Simulation summary

compound & symmetry & case & functional & remark & result \\
\hline
monoclinic Mo$_3$WS$_5$Se$_3$ & Cm & (100) in-plane biaxial strain of +1.5%, no out-of-plane cell relaxation & PET-MAD-S 1.6+D3(BJ) (machine-learned potential) & - & ΔE vs. the undeformed cell 6.714 meV/atom; ⟨σ$_∥$⟩ (tension positive) 3.645 GPa \\
monoclinic Nb$_2$W$_2$Se$_7$Te & Pm & +1.5% (001) biaxial strain & PBE+D3(BJ) & - & density of electronic states g(E) within roughly 0.4 eV on either side of the Fermi level 0.462 states/eV per atom; ΔE vs. the undeformed cell 5.404 meV/atom; ⟨σ$_∥$⟩ (tension positive) 2.784 GPa \\
monoclinic PtTaSe$_4$ & P2/m & at 3 gigapascals & vdW-DF & - & density of electronic states g(E) within roughly 0.2 eV on either side of the Fermi level 0.590 states/eV per atom \\
tetragonal GaAuO$_2$ & P4mm & - & DFT-LDA & - & density of electronic states g(E) within roughly 0.2 eV on either side of the Fermi level 0.378 states/eV per atom; mean carrier speed at the Fermi energy 6.631 10⁵ m/s \\
monoclinic Si$_2$GeO$_6$ & C2 & +2.4% (001) biaxial strain & SevenNet-0 (machine-learned potential) & - & V/N 14 A^3/atom \\
YSc2In3N6 & C2/m & +1% biaxial strain in the (010) plane & HSE03 & - & computed direct band gap 2.952 eV \\
monoclinic SnSi$_3$C$_2$Ge$_2$ & Pm & +1.2% shear, axes [001] and [010] & GFN1-xTB (tight binding) & doubtful: it relaxed to a cell whose proportions differ from the given one's by over 8% & density of electronic states g(E) within roughly 0.2 eV on either side of the Fermi level 0.238 states/eV per atom; ΔE vs. the undeformed cell 0.350 meV/atom; shearing stress 0.582 GPa \\
Sc2TaNbN4 & P-6m2 & P-6m2 order with 20% unlike pairs & DFT (PBE) & - & density of electronic states g(E) within roughly 0.4 eV on either side of the Fermi level 0.301 states/eV per atom; energy per atom referenced to the P$\bar{6}$m2-ordered phase with 40% unlike pairs 179.9 meV/atom \\
monoclinic Sn$_4$SiGe$_3$ & Pm & - & DFT (PBEsol) & - & V/N 29 A^3/atom \\
tetragonal Bi$_2$GaAl & P4/mmm & - & DFT (PBEsol) & without LO-TO splitting & top zone-centre optical mode 145 cm^-1 \\
Sr2ZrSnO6 & I4/m & - & r2SCAN meta-GGA & - & V/N 14 A^3/atom \\
tetragonal Zn$_2$VSc & P4/mmm & - & DFT (PBEsol) & - & net spin moment 0.4 μB per atom \\
rhombohedral SnCd$_2$GeO$_6$ & R3 & - & DFT-LDA & - & V/N 11 A^3/atom \\
rhombohedral Au$_5$Sb & R32 & -1.6% (0001) biaxial strain & DFT (PBEsol) & - & density of electronic states g(E) within roughly 0.2 eV on either side of the Fermi level 0.360 states/eV per atom; ⟨σ$_∥$⟩ (tension positive) -1.615 GPa \\
hexagonal SnCdSc$_4$C$_2$ & P$\bar{6}$m2 & - & SevenNet-l3i5 (machine-learned potential) & - & V/N 19 A^3/atom \\
trigonal SnZrHfS$_6$ & P3m1 & - & SevenNet-0 (machine-learned potential) & without LO-TO splitting & top zone-centre optical mode 279 cm^-1 \\